Computed values

HgCd₂ (I4/mmm) by r²SCAN -> volumetric mass density 10.32 g cm⁻³, decomposition energy ΔEd (compound minus competing phases) -2 meV atom⁻¹, cohesive energy 0.87 eV/atom, D(EF) 0.28 per eV per atom
barium hydride (BaH₂) (P4/nmm) by r²SCAN+rVV10 -> dn_avg/dP 18.20 10⁻³ per GPa, highest photoelastic stress coefficient 3.87 per TPa, maximum acousto-optical figure of merit n⁶p²/(ρv³) for longitudinal sound waves 8.70 10⁻¹⁵ s³/kg
MoReBC (P3m1) by r²SCAN -> net magnetization 0.00 Bohr magnetons per atom
Ba2HfPoO6 (R-3) by r²SCAN -> net magnetization 0.00 Bohr magnetons per atom